Simulation summary

dissociative ionization of gaseous POCl into PCl + O⁺ + 2 e⁻ by electron impact
functional: r2SCAN-D4//ωB97X-D3(BJ)
remark: not checked against measurements
thermochemical threshold energy at 0 K: 20.11 eV

dissociative ionization of gaseous GaHCl into GaH + Cl⁺ + 2 e⁻ by electron impact
functional: B2GP-PLYP-D3(BJ)//ωB97X-D3(BJ)
remark: not checked against measurements
thermochemical threshold energy at 0 K: 15.82 eV

dissociative ionization of gaseous GaO(OH) into Ga(OH) + O⁺ + 2 e⁻ by electron impact
functional: B2GP-PLYP-D3(BJ)//ωB97X-D3(BJ)
remark: not checked against measurements
thermochemical threshold energy at 0 K: 16.92 eV

gas-phase dissociative ionization e⁻ + GeMe2Et → GeMe2 + C2H5⁺ + 2 e⁻
functional: r2SCAN-D4//ωB97X-D3(BJ)
remark: not checked against measurements; a structure keeps a stray imaginary mode
thermochemical threshold energy at 0 K: 10.16 eV

the gas-phase dissociative ionization e⁻ + RhCp(CO) → RhCp⁺ + CO + 2 e⁻
functional: CCSD(T)//ωB97X-D3(BJ)
remark: not checked against measurements; some of this molecule's thresholds have a large triples correction; a ground state's spin is unsure
thermochemical threshold energy at 0 K: 8.50 eV

fragmentation of an isolated LaCl3(C2H4) molecule into LaCl3⁻ and C2H4 upon electron attachment
functional: r2SCAN-D4//ωB97X-D3(BJ)
remark: not checked against measurements
thermochemical threshold energy at 0 K: -0.83 eV

gas-phase dissociative electron attachment e⁻ + EtCOMe → CH3CH2C(O)CH2⁻ + H, parent molecule: 2-butanone
functional: B2GP-PLYP-D3(BJ)//ωB97X-D3(BJ)
remark: not checked against measurements
thermochemical threshold energy at 0 K: 2.30 eV

dissociative ionization of gaseous NbF5(OH2) by electron impact to give NbF5 + H2O⁺ + 2 e⁻
functional: B2GP-PLYP-D3(BJ)//ωB97X-D3(BJ)
remark: not checked against measurements
thermochemical threshold energy at 0 K: 13.28 eV